Calculated properties

With DFT (r2SCAN), we obtain for hexagonal SrCaNI (space group P-6m2, #187) a calculated largest energy gap near the Fermi level of 2.532 eV and a calculated highest occupied to lowest unoccupied eigenvalue gap of 2.532 eV.
With hybrid DFT (HSE06), we obtain for tetragonal LiCa$_2$NSe (space group P4/mmm, #123) a calculated largest energy gap near the Fermi level of 1.847 eV and a calculated highest occupied to lowest unoccupied eigenvalue gap of 1.847 eV.
With GW (G0W0@r2SCAN), we obtain for K-site Cs in rhombohedral KBa$_2$O$_6$I (space group R-3, #148) (1 of 4 replaced) a calculated largest energy gap near the Fermi level of 5.309 eV and a calculated highest occupied to lowest unoccupied eigenvalue gap of 5.309 eV.
Calculations on a neutral K vacancy (site 1 of 2) in monoclinic KFeSSe (space group P2, #3) (48-atom supercell) with hybrid DFT (HSE06) (remark: doubtful: the k-mesh, or the interpolation on it, may be too coarse) yield a calculated largest energy gap near the Fermi level of 1.904 eV and a total spin magnetic moment of the cell of 1 Bohr magnetons.
With HISS+SOC, we obtain for orthorhombic CdHg$_2$Te$_3$ (space group Pmm2, #25) a calculated largest energy gap near the Fermi level of 0.453 eV and a calculated highest occupied to lowest unoccupied eigenvalue gap of 0.453 eV.
Calculations on monoclinic In$_3$GaAl$_4$As$_8$ (space group Pm, #6) with hybrid DFT (HSE06) yield a calculated largest energy gap near the Fermi level of 1.501 eV and a calculated highest occupied to lowest unoccupied eigenvalue gap of 1.501 eV.
With hybrid DFT (HSE06), we obtain for trigonal TlGeVCl$_6$ (space group P312, #149) (remark: doubtful) a calculated largest energy gap near the Fermi level of 1.746 eV.
Calculations on W-site Te in scheelite SrWO$_4$ (space group I4$_1$/a, #88) (1 of 10 replaced) with DFT (PBEsol) yield a calculated largest energy gap near the Fermi level of 3.267 eV and a calculated highest occupied to lowest unoccupied eigenvalue gap of 3.267 eV.
Calculations on a neutral Ba vacancy (next to 2 Br, 2 Sb and 2 Se) in tetragonal Ba$_4$SbSe$_2$Br (space group I4/mmm, #139) (32-atom supercell) with DFT (r2SCAN) (remark: doubtful: the moment doesn't fit the electron count, so bands are partly filled on this k-mesh) yield a calculated largest energy gap near the Fermi level of 0.690 eV and a calculated highest occupied to lowest unoccupied eigenvalue gap of 0.000 eV.
Calculations on O-site N (4-fold site) in orthorhombic ZnVO$_3$ (space group Cmcm, #63) (1 of 18 replaced) with hybrid DFT (HSE06) (remark: doubtful) yield a calculated largest energy gap near the Fermi level of 1.810 eV.
Calculations on Bi-site Pb (site 1 of 2) in rhombohedral MgBiO$_3$ (space group R3, #146) (with 7.14% lead) with hybrid DFT (HSE06) yield a calculated largest energy gap near the Fermi level of 1.149 eV and a calculated highest occupied to lowest unoccupied eigenvalue gap of 0.000 eV.
With HISS, we obtain for Cu2O3 (space group Fdd2) a calculated largest energy gap near the Fermi level of 2.384 eV and a calculated highest occupied to lowest unoccupied eigenvalue gap of 2.384 eV.
With DFT (r2SCAN), we obtain for P-site Si (next to 4 Ga) in orthorhombic InGa$_2$P$_2$Sb (space group Imm2, #44) (1 of 10 replaced) a calculated largest energy gap near the Fermi level of 0.401 eV and a calculated highest occupied to lowest unoccupied eigenvalue gap of 0.000 eV.
Calculations on trigonal PbRuTeO$_6$ (space group P312, #149) with PBE0 yield a calculated largest energy gap near the Fermi level of 2.231 eV, a calculated highest occupied to lowest unoccupied eigenvalue gap of 2.231 eV and a largest atomic spin magnetic moment of 1.539 Bohr magnetons.
Calculations on P substituting for S (next to 2 Be) in BeHgZnS3 (space group Imm2) (1 in 15) with PBEsol0 yield a calculated largest energy gap near the Fermi level of 1.389 eV, a total spin magnetic moment of the cell of 1 Bohr magnetons and a largest atomic spin magnetic moment of 0.256 Bohr magnetons.
With DFT (r2SCAN), we obtain for a neutral Sr vacancy in rhombohedral BaSrPBr (space group R3m, #160) (28-atom supercell) a calculated largest energy gap near the Fermi level of 1.266 eV and a calculated highest occupied to lowest unoccupied eigenvalue gap of 0.467 eV.
With MS-PBEl, we obtain for cubic K$_3$ReH$_6$ (space group Fm-3m, #225) (remark: doubtful: the cells may differ in a second way, such as a distortion that only some of them made, so their differences needn't come from the stated change) a calculated largest energy gap near the Fermi level of 1.880 eV.
With DD-r2SCANH, we obtain for rhombohedral La$_4$Zr$_3$O$_{12}$ (space group R-3, #148) a calculated largest energy gap near the Fermi level of 6.310 eV and a calculated highest occupied to lowest unoccupied eigenvalue gap of 6.310 eV.
Calculations on Al substituting for Pt (next to 6 Se) in a sheet of Pt2SSe3 (1 in 12) with DFT (PBEsol) yield a calculated largest energy gap near the Fermi level of 1.163 eV and a calculated highest occupied to lowest unoccupied eigenvalue gap of 0.000 eV.
Calculations on a neutral Hg vacancy in tetragonal CdHgZn$_2$S$_4$ (space group I-4, #82) (32-atom supercell) with hybrid DFT (HSE06) (remark: doubtful: the moment doesn't fit the electron count, so bands are partly filled on this k-mesh) yield a calculated largest energy gap near the Fermi level of 1.615 eV, a calculated highest occupied to lowest unoccupied eigenvalue gap of 0.000 eV, a total spin magnetic moment of the cell of 1.75 Bohr magnetons and a largest atomic spin magnetic moment of 0.263 Bohr magnetons.
When P3N5 (amorphous) is measured, the optical gap is 5.1 eV (film, approximate value). With HLE17, we obtain for P-site As (site 1 of 2) in alpha-P$_3$N$_5$ (space group C2/c, #15) (1 of 12 replaced) a calculated largest energy gap near the Fermi level of 4.083 eV and a calculated highest occupied to lowest unoccupied eigenvalue gap of 4.083 eV.
With optB88-vdW, we obtain for Tl-site Zn in cubic NaMoTl$_2$F$_6$ (space group Fm-3m, #225) (1 of 8 replaced) a calculated largest energy gap near the Fermi level of 1.329 eV and a calculated highest occupied to lowest unoccupied eigenvalue gap of 0.000 eV.
Experimentally, ZnTe (cubic, F-43m) has a band gap of 2.28 eV (300 K, direct). With GW (G0W0@r2SCAN), we obtain for ZnTe (space group P6422) a calculated largest energy gap near the Fermi level of 1.437 eV and a calculated highest occupied to lowest unoccupied eigenvalue gap of 1.437 eV.
With DFT (PBEsol), we obtain for Ba-site Zr in tetragonal BaWO$_4$ (1 of 4 replaced) a calculated largest energy gap near the Fermi level of 2.389 eV and a calculated highest occupied to lowest unoccupied eigenvalue gap of 0.160 eV.